First-principles data

| Formula | Theory | Remark | Result |
|---|---|---|---|
| hexagonal TaB2(10-11) on a hexagonal CdSe(0001)A substrate | r2SCAN+rVV10 | this method failed a lab check: work of separation | interfacial work of separation 0.77 J/m² |
| P6/mmm SrAg5(0001) on Pbcm CaNb2O4(010) | r2SCAN+rVV10 | this method failed a lab check: work of separation | interfacial work of separation 0.98 J/m² |
| cubic Ba2MgWO6(111) on a β-K2SO4(100) substrate | r2SCAN+rVV10 | - | interfacial work of separation 1.13 J/m²; shortest interfacial contact distance 2.46 Å; interface dipole Δ 0.24 eV |
| Pb(001)/MgTiO3(0001) interface | r2SCAN+rVV10 | this method failed a lab check: a work of adhesion's change between two substrates | interfacial work of separation 0.49 J/m²; work of adhesion (lesser of the work of separation and twice the metal surface energy) 0.49 J/m²; contact angle θ 87 deg |